DFT results

bare Ge(100), with buckled dimers (p(2×2)), surface Ge atom (bonded to 2 Ge, and to C of the adsorbate; 0.6 Å below the adsorbate-free surface's top heavy atom) beside reacted CH2 (inserted into a surface Ge-Ge bond), coverage 0.78 per nm²
functional: r2SCAN ΔSCF on r2SCAN+rVV10 geometries
remark: a 3p hole stands in for the 3d one; other products may be lower
initial-state contribution to the Ge 3d5/2 core-level shift relative to the substrate peak: 0.40 eV